First-principles data

Na2 O3 Pd1 (C2/m, #12)
functional: r2SCAN+D3(BJ)-ATM
remark: without LO-TO splitting
highest optical phonon frequency at Γ: 559 cm-1

Ag2 Cu1 Mg3 (P4/mmm, #123)
functional: DFT-r2SCAN
enthalpy of formation: -0.15 eV atom⁻¹

zinc-blende InP (F-43m), +1% biaxial strain in the (110) plane
functional: Vashishta (force field)
lowest ω_opt(Γ) (< 0 if imaginary): 309.1 cm-1

Rh3 Zn1 (P-6m2, #187)
functional: DFT-PBEsol
density of states within about 0.2 eV of the Fermi energy: 1.198 states/eV per atom
average electron speed at the Fermi level: 3.276 10⁵ m/s
direction-averaged Drude plasma frequency: 5.808 eV
bare in-plane plasma frequency ωp,ab: 6.460 eV
intraband plasma frequency ωp (E ∥ c): 4.211 eV
direction-averaged ρλ: 6.365 10⁻¹⁶ Ω m²

Li3 O4 Rh1 (Cmmm, #65)
functional: DFT-r2SCAN
remark: not the ground state
crystallographic density Dx: 4.444 g/cm³
average nearest-neighbor distance: 1.967 angstrom
lattice constant a: 5.878 angstrom
lattice parameter b: 7.975 angstrom
c-axis lattice parameter: 2.993 angstrom
⟨d⟩ from the Rh site to its 6 NNs: 1.971 angstrom

Ag1 Cu1 Ga2 S1 Te3 (Cm, #8), +1.5% biaxial strain in the (001) plane
functional: PET-MAD-S 1.6+D3(BJ) (machine-learned potential)
atomic volume: 26.3 Å^3/atom

In1 K1 Mg1 Sr1 (F-43m, #216)
functional: PET-OMat-S (machine-learned potential)
lowest ω_opt(Γ) (< 0 if imaginary): 50.91 cm-1

MgSc2Pd3 (P4/mmm), +3.6% uniaxial strain along [110]
functional: DFT-r2SCAN
remark: without LO-TO splitting
highest optical phonon frequency at Γ: 285 cm-1